First-principles data

compound  symmetry  system  method  remark  result  experiment
Pt4NiHg  P4/mmm  on the lattice of Pt4NiZn  r2SCAN  -  DOS near E_F (about ±0.2 eV) 0.556 states/eV per atom; spin polarisation of the electronic states near the Fermi level -23.50 %; maximum local spin moment 0.997 Bohr magnetons; atomic orbital magnetic moment (most magnetic element) 0.021 Bohr magnetons  -
In3Ga2P5  P4/mmm  -  WC+SOC  -  DOS near E_F (about ±0.2 eV) 0.357 states/eV per atom  -
GaTa₂Si  #194  -  r2SCAN  -  DOS near E_F (about ±0.2 eV) 0.529 states/eV per atom  -
cobalt(II) telluride (CoTe)  #129  -  r2SCAN-L  -  DOS near E_F (about ±0.2 eV) 1.026 states/eV per atom; ⟨v_F⟩ 2.753 10⁵ m/s  -
CuAlCo₅  #107  -  PBEsol  -  DOS near E_F (about ±0.2 eV) 1.074 states/eV per atom; spin polarisation of the electronic states near the Fermi level -63.48 %; maximum local spin moment 1.714 Bohr magnetons  -
B2 InPd  -  +2.4% equibiaxial strain in (110)  PBEsol  -  DOS near E_F (about ±0.2 eV) 0.360 states/eV per atom; ⟨v_F⟩ 9.802 10⁵ m/s; ΔE vs. the undeformed cell 9.332 meV per atom; average in-plane stress (σ_xx + σ_yy)/2 (tensile > 0) 3.896 GPa  -
AlHg₇  #225  -  HISS  -  DOS near E_F (about ±0.2 eV) 0.303 states/eV per atom  -
Al₃Ru₄Nb  #65  +1.6% equibiaxial strain in (100)  r2SCAN  -  DOS near E_F (about ±0.2 eV) 0.437 states/eV per atom; ΔE vs. the undeformed cell 9.619 meV per atom; average in-plane stress (σ_xx + σ_yy)/2 (tensile > 0) 6.788 GPa  -
copper (Cu)  -  -  PBEsol  -  DOS near E_F (about ±0.2 eV) 0.296 states/eV per atom; ⟨v_F⟩ 10.96 10⁵ m/s; G_Hill 58.65 GPa; aggregate Young's modulus Y (VRH) 157.3 GPa; c11 204.8 GPa; c12 145.0 GPa  shear modulus 48 GPa (fcc), Young's modulus 125 GPa (fcc, 298 K), C11 176 GPa (single crystal, 0 K), C12 122 GPa (cubic, single crystal, 298 K, adiabatic)
Ni₂Rh₅Mn  #139  -  v2-sregTM  doubtful  DOS near E_F (about ±0.2 eV) 1.174 states/eV per atom; spin polarisation of the electronic states near the Fermi level 21.15 %; maximum local spin moment 3.327 Bohr magnetons  -
SnGe₂STe₂  #164  under an applied pressure of 1 GPa  LDA  doubtful  DOS near E_F (about ±0.2 eV) 0.035 states/eV per atom  -
NbHfPb₂O₆  #123  -  r2SCAN  doubtful  DOS near E_F (about ±0.2 eV) 0.417 states/eV per atom  -